1. HCOOH* → CHOH* + O* on Ru(0001) precovered with 5.9 O/nm², 1.02 nm² of surface per periodic cell: rev-vdW-DF2 (remark: this method missed its lab check on clean surfaces' barriers; the barrier may be too high, as the path starts above the reactants' lowest state; any barrier to entering the layer is left out) transition-state energy referenced to the vapor-phase reactant 0.17 eV
2. surface reaction N₂H₄(ads) → 2 NH₂(ads) on Mo(110) with CO preadsorbed at a coverage of 7.1 nm⁻², 1.12 nm² of surface per periodic cell: RPBE//rev-vdW-DF2 (remark: any barrier to entering the layer is left out) transition-state energy referenced to the vapor-phase reactant -0.63 eV